{"formula": "Eu2BiNbO6", "sg": "C2/m", "xc": "r²SCAN", "EFG Vzz (Eu) [×10²¹ V/m²]": -12.8, "η of the EFG at Eu": 0.78, "Eu quadrupolar coupling magnitude [MHz]": 279, "highest Eu NQR frequency [MHz]": 76.7, "EFG Vzz (Bi) [×10²¹ V/m²]": -4.03, "η of the EFG at Bi": 0.51}